Calculated properties

the gas-phase dissociative electron attachment e⁻ + Mo(C4H6)(CO)4 → Mo(C4H6)(CO)3⁻ + CO (ligand: butadiene) was studied in B2GP-PLYP-D3(BJ)//ωB97X-D3(BJ) (remark: not checked against measurements), where its thermodynamic threshold energy at 0 K equals -0.27 eV. Within r²SCAN, a Zn atom (bonded to 4 O; 3.77 Å from the defect) at an O vacancy (charge 0; the missing O was bonded to 1 Ga and 2 Zn; nearest metals Ga at 1.5 Å, Zn at 1.6 Å, Zn at 2.0 Å, Ga at 3.1 Å and Zn at 3.6 Å) in amorphous Ga-Zn oxide (Ga:Zn = 1:2) (remark: such values missed their lab check; a learned potential made the glass) is found to have a C_Q(⁶⁷Zn) of 25.1 MHz and an EFG asymmetry parameter η of 0.47. Within RPBE//rev-vdW-DF2, the reaction CH3N(CH2)CH2CH(CH3)O* + O* → CH3N(CH)CH2CH(CH3)O* + OH* on Ni(111) (remark: not checked against measurements) is found to have a ΔrE for separately adsorbed species of 0.01 eV. Within GGA-PBEsol, polar orthorhombic (Pca21) ZrO2 with La on 12.5% of the cation sites, Ce on 6.25% of the cation sites and compensating vacancies on 3.12% of the O sites (stress-free, one quasi-random Zr26La4Ce2O62 cell) (remark: not checked against measurements; the polar phase is strongly distorted) is found to have a mean electronic dielectric constant of 5.56. the (0001) face of osmium was studied in r2SCAN+rVV10, where its electron work function equals 5.48 eV. CoI2 adsorbed on Co/Si-terminated CoSi(100) was studied in rev-vdW-DF2, where its shortest adsorbate-to-substrate Co–Si bond distance equals 2.18 Å, its shortest Co-Co bond length at the adsorbate/surface interface equals 2.54 Å, its shortest adsorbate-to-substrate I–Co bond distance equals 2.56 Å and its maximum Co–I bond distance in the adsorbate equals 2.55 Å. C (P63/mmc) (graphitic lattice, stretched along [10-10], otherwise stress-free) was studied in r2SCAN+rVV10, where its bond length d of the most stretched C–C pair at a tensile strain of 0% equals 1.417 Å, its bond length d of the most stretched C–C pair at a tensile strain of 1% equals 1.429 Å, its bond length d of the most stretched C–C pair at a tensile strain of 2.5% equals 1.449 Å, its bond length d of the most stretched C–C pair at a tensile strain of 5% equals 1.483 Å, its bond length d of the most stretched C–C pair at a tensile strain of 7.5% equals 1.518 Å and its bond length d of the most stretched C–C pair at a tensile strain of 10% equals 1.562 Å. An O atom (neighbours Zn at 1.93 Å (which has 4 O), Zn at 1.94 Å (4 O), Zn at 1.96 Å (4 O), In at 2.09 Å (5 O); 2.98 Å from the defect) at an O vacancy (charge +2; the missing O was bonded to 2 In and 2 Zn; nearest metals Zn at 2.2 Å, Zn at 2.7 Å, In at 2.9 Å, Ga at 3.1 Å and Ga at 3.1 Å) in amorphous oxide with a metal composition of In:Ga:Zn = 3:1:1 was studied in r2SCAN ΔSCF (remark: not checked against measurements; a learned potential made the glass; without the cell's charged background, about 0.2 eV higher per unit of positive charge), where its ΔEB(O 1s) with respect to the pristine-film O average equals 0.43 eV. the gas-phase reaction Ti(OEt)4 + HF → TiF(OEt)3 + EtOH was studied in PBE0-D3(BJ), where its imaginary frequency of the transition state (absolute value) equals 403 1/cm, its TS F-H bond distance (cleaving bond) equals 1.126 Å, its TS Ti-O bond distance (cleaving bond) equals 1.971 Å, its RTS(O-H) for bond formation equals 1.209 Å and its RTS(Ti-F) for bond formation equals 2.257 Å. Zn-Hf co-doped wurtzite GaN with 16.7% Zn and 16.7% Hf on the cation sites ((0001) film, -2% biaxial strain, one Ga32Zn8Hf8N48 SQS, single-domain) was studied in DFT-LDA (remark: not checked against measurements), where its piezoelectric stress constant e33 equals 1.01 C m⁻², its piezoelectric stress constant e31 equals -0.66 C m⁻², its piezoelectric stress constant e15 equals -0.40 C m⁻² and its effective e31 of a clamped film equals -1.06 C m⁻². SiI2N(CH3)2 adspecies on the Si termination of C54 TiSi2(111) was studied in optB88-vdW//rev-vdW-DF2 (remark: the same calculation in rev-vdW-DF2 missed its lab check), where its formation energy with respect to gaseous CH4, NH3, SiH4, HI and H2 equals -1.63 eV. A surface W atom (bonded to 10 W, and to 3 C of the adsorbate; 0.1 Å above the adsorbate-free surface's top heavy atom) beside intact adsorbed acetylacetone (enol) on adsorbate-free W (110) facet (coverage = 0.88/nm2) was studied in r2SCAN ΔSCF on r2SCAN+rVV10 geometries (remark: its lab check passed, but had no case like this), where its EB(W 4f7/2) (EF = 0, calibrated to one experimental line) equals 31.28 eV, its W 4f7/2 BE shift from the substrate signal equals -0.12 eV, its initial-state contribution to the substrate-referenced tungsten 4f7/2 binding-energy shift equals -0.02 eV and its final-state (screening) contribution to the W 4f7/2 binding energy shift from the substrate line equals -0.10 eV. Within rev-vdW-DF2, cleavage of iodine from surface-bound AlH2I, with AlH2 and I both staying adsorbed, on Al3Ta(110) terminated by aluminum (remark: this method puts whole depositions too far uphill) is found to have a ΔrE for separately adsorbed species of 0.43 eV. Within r2SCAN on r2SCAN+rVV10 geometries, a surface O atom (bonded to H and 2 La, and to Zr of the adsorbate; donating an H bond to O; 0.1 Å above the adsorbate-free surface's top heavy atom) beside the adsorbed product of the step O-H* + ZrCp(NMe2)3 → O-Zr(C5H5)(NMe2)2* + HNMe2 on hydroxylated hexagonal La2O3(0001) (10.0 OH/nm²) (coverage = 0.83/nm2) (remark: one of several forms of this termination; the surface is metastable, as it has a lower form; the product may have lower forms) is found to have a Bader charge on O in the ground state of -1.34 e. the aqueous cleavage of the Si-O bond of SiF2-O in the ring SiF2O(SiH2O)4 (a cluster model of SiO2) by F⁻ (3 further explicit waters, etchant at 1 mol/L, associative path) was studied in ωB97M-V/C-PCM//B3LYP-D4 (remark: this method missed its lab check), where its Gibbs energy of activation at 25 °C taken as the largest increase from the reactants or any preceding minimum equals 50.0 kJ mol⁻¹ and its base-10 logarithm of the per-bond Eyring rate in s⁻¹ at 25 °C and an etchant concentration of 1 mol L⁻¹ equals 4.0. the reaction Ru(cymene)* → Ru* + cymene* on Ru(10-15) (cymene: p-cymene) was studied in harmonic transition-state theory on rev-vdW-DF2 (remark: this method missed its lab check on barriers; DFT didn't follow the whole path; an earlier saddle may be higher), where its log10 of the forward rate constant in s⁻¹ at 200 °C equals 0.2, its log10 of the forward rate constant in s⁻¹ at 300 °C equals 2.6, its log10 of the forward rate constant in s⁻¹ at 400 °C equals 4.3 and its log10 of the reverse reaction rate per site in s⁻¹ at unit coverages and 300 °C equals 4.2. Within RPBE on r2SCAN+rVV10 geometries, Au single atom on suspended monolayer h-BN containing a four-atom vacancy cluster (B + 3 nearest neighbours) (remark: the same calculation in r2SCAN+rVV10 missed its lab check) is found to have a binding energy at the most stable site, relative to the free atom (positive = bound) of 1.07 eV, an ETS − E_free atom for penetration through the sheet of -0.68 eV, a lowest-energy-site energy with respect to an adatom on the pristine monolayer of -1.26 eV and a transition-state energy of through-layer migration, adatom on the pristine layer as reference of -0.87 eV. Within r²SCAN, an N DB (backed by 2 Ga + 1 Al) near the Al2O3/Al0.25Ga0.75N(0001) interface (1.1 Å into the Al0.25Ga0.75N from interface 2, the N face, (000-1), of Al0.25Ga0.75N against Al2O3, total charge 0, reaction: N• + H2 → N-H + H) (remark: one path at one site in one model; the start was held apart, and is no minimum; a doubtful saddle; no saddle lies above both ends; not checked against measurements) is found to have an energy barrier from the initial state to the transition state of 0.00 eV. An O atom (bonded to 1 In, 1 Ga and 1 Zn; 3.85 Å from the defect) at interstitial H (charge -1; as a hydroxyl; nearest metals Ga at 2.3 Å, In at 2.4 Å, Zn at 2.7 Å, In at 2.7 Å and Zn at 2.8 Å) in amorphous oxide with a metal composition of In:Ga:Zn = 2:1:2 was studied in HSE06 on r2SCAN geometries (remark: such values missed their lab check; a learned potential made the glass; it may ionize in a larger cell; metals trap two of the electrons, and in HSE06 such forms are almost never as stable as charge +1), where its ¹⁷O C_Q equals 4.84 MHz. electron-impact dissociative attachment of TaOCl3 gas forming TaCl3 and O⁻ was studied in B2GP-PLYP-D3(BJ)//ωB97X-D3(BJ) (remark: not checked against measurements; a ground state's spin is unsure), where its thermodynamic threshold energy at 0 K equals 6.95 eV. Within RPBE//rev-vdW-DF2, CH2NH(ads) on IrAl(110) with Al/Ir termination (remark: the same calculation in rev-vdW-DF2 missed its lab check on binding energies) is found to have a Gibbs adsorption energy within the harmonic approximation at 200 °C and 10 Pa of 0.55 eV, a Gibbs adsorption energy within the harmonic approximation at 300 °C and 10 Pa of 0.83 eV and a Gibbs adsorption energy within the harmonic approximation at 400 °C and 10 Pa of 1.11 eV. Within HSE06 ΔSCF on r2SCAN+rVV10 geometries, a Ga atom (in C2H6Ga; bonded to 2 C, and to 2 O of the surface) of the adsorbed product of the step O-H* + GaMe3 → O-GaMe2* + CH4 on hydroxylated β-Ga2O3(010) surface with 5.8 terminal and 5.8 bridging OH groups per nm² (coverage = 0.73/nm2) (remark: not checked against measurements; the product may have lower forms) is found to have a ΔBE(Ga 2p3/2) relative to Ga bonded to 3 C in GaMe3(g) of -0.86 eV. the gas-phase dissociation SF4Cl → SF4 + Cl was studied in CCSD(T)//ωB97X-D3(BJ) (remark: not checked against measurements), where its D_0 equals 0.11 eV. acetic acid adsorbed on fluorinated monoclinic ZrO2(-111), with 18.0 F per nm² (coverage 0.75 per nm², intact) was studied in r2SCAN+rVV10 (remark: the surface is metastable, as it has a lower form; a bond of the surface opens), where its shortest O(adsorbate)-Zr(surface) bond length equals 2.20 Å, its O-H(ads)···F hydrogen bond length (shortest, H···F) equals 1.62 Å, its largest Δd(C-O) on adsorption equals -0.057 Å, its largest Δd(O-H) on adsorption equals 0.025 Å and its largest Δr(C–C) upon adsorption equals -0.014 Å. gaseous CuCl(NCMe) (name: (acetonitrile)chlorocopper) was studied in CCSD(T)//ωB97X-D3(BJ) (remark: not checked against measurements), where its vertical ionisation energy (VIE) equals 9.09 eV, its adiabatic ionization energy equals 9.11 eV, its adiabatic EA equals 0.39 eV and its vertical electron detachment energy of the anion equals 1.33 eV. The reaction Si-C + H2O → Si-OH + H-C of one molecule with one Si-C bond in a-SiCN:H (21 at.% H, Si46N32C26H28) (a single typical 1.9 Å bond between the attacked Si (bound to 2 N, 2 C) and the leaving C (bound to 2 H, 2 Si, angles to the bond 107°, 110°, 112°)) was studied in transition-state theory on r2SCAN+rVV10 (remark: not checked against measurements; the glass is a bond-switching model; other bonds change too; includes the molecule's move from another atom, where it may react more easily; no tunnelling or back reaction), where its log10 prefactor (s⁻¹, incl. ZPE term, 25 °C) equals 14.7, its log10 prefactor (s⁻¹, incl. ZPE term, 400 °C) equals 13.9 and its log10 prefactor (s⁻¹, incl. ZPE term, 900 °C) equals 13.7. A Zn atom (bonded to 4 O; 2.60 Å from the defect) at interstitial H (charge -1; as a hydroxyl; nearest metals Zn at 2.6 Å, Zn at 2.6 Å, Zn at 2.6 Å, Zn at 2.7 Å and Zn at 2.7 Å) in amorphous Ga-Zn-O with Ga:Zn = 2:1 was studied in HSE06 on r2SCAN geometries (remark: such values missed their lab check; a learned potential made the glass; metals trap two of the electrons, and in HSE06 such forms are almost never as stable as charge +1; includes a lasting rearrangement of the glass), where its C_Q(⁶⁷Zn) equals -37.4 MHz. Within LAK, CaGa (Cmcm) (r2SCAN structure, axes a < c < b) (remark: the lattice has imaginary phonons at 295 K in one or more functionals) is found to have a product of bulk resistivity and electron mean free path for current along a, with constant mean free path of 9.46 ×10⁻¹⁶ Ω m², a product of bulk resistivity and electron mean free path for current along b, with constant mean free path of 36.3 ×10⁻¹⁶ Ω m², a ρ₀λ product along c (constant mean free path approximation) of 32.1 ×10⁻¹⁶ Ω m² and a product of bulk resistivity and electron mean free path ρ0λ (constant λ, conductivity averaged over directions) of 18.2 ×10⁻¹⁶ Ω m². Within GGA-PBEsol, O at the coincidence interface of Mo(110) with Si-terminated 3C-SiC(111) (one solute atom per 0.84 nm², matched at 6:5 surface cells, rotated by 19.5°, SiC strained by 2.3% and 0.2%) (remark: not checked against measurements; an idealized interface, with no sites tried inside the SiC) is found to have a solute trapping energy at the most stable trap site relative to an interstitial site in bulk Mo, negative if trapped of -2.09 eV. the gas-phase dissociative electron attachment e⁻ + n-C3F7 → CF3CF2CF⁻ + F (parent molecule: heptafluoropropyl radical) was studied in ωB97M-V//ωB97X-D3(BJ) (remark: not checked against measurements), where its thermodynamic threshold energy at 0 K equals 2.72 eV. La in place of Hf paired with a vacancy of O at the 180° domain wall on (100) in polar orthorhombic (Pca21) Hf0.5Zr0.5O2 (with the tetragonal pattern reversed and the polar layers in register, cations ordered in planes that alternate along c, charge +1, defect at (0, 0, 0) and (0.25, -0.25, 0.25) of the non-polar parent's cell, 3-fold O site, one defect per 51 Å² of wall) was studied in LDA on r2SCAN+rVV10 geometries (remark: not checked against measurements; the defect changes its form as the wall passes; the defect's form is only metastable; uncorrected for its images' field, which can attract the wall), where its energy difference between the two domains (absolute value) equals 0.009 eV. Within r²SCAN, one added water molecule (whole or as two hydroxyls) in amorphous In-Ga-Zn oxide (In:Ga:Zn = 2:1:1) (at a site beside a void where it rests at charge 0 as two hydroxyls, with O bonded to Ga at 1.99 Å, In at 2.17 Å, In at 2.49 Å, and O bonded to In at 2.04 Å, In at 2.15 Å) (remark: a learned potential made the glass; not checked against measurements, and a related check on crystals missed; one site in one model) is found to have a total energy of the two-hydroxyl configuration minus that of the molecular configuration of -0.62 eV.